Calculated properties

In-Zn-O in the amorphous phase (In:Zn at. ratio 1:1), O atom (bonded to 2 In and 2 Zn at 1.96 to 2.18 Å), defect-free quenched configuration #6 | r²SCAN with semicore states (remark: such values missed their lab check; a learned potential made the glass) | ¹⁷O C_Q 1.96 MHz
amorphous InGaZnO_x (In/Ga/Zn molar ratio 3/2/1), O atom (bonded to 1 In and 2 Ga; 3.52 Å from the defect) at interstitial H (charge -1; as H on metal; nearest metals Zn at 1.7 Å, In at 2.0 Å, Ga at 3.0 Å, In at 3.3 Å and Zn at 3.4 Å) | r2SCAN (remark: such values missed their lab check; a learned potential made the glass; usually not the lowest form at this charge; includes a lasting rearrangement of the glass) | ¹⁷O C_Q 4.69 MHz | η_Q 0.84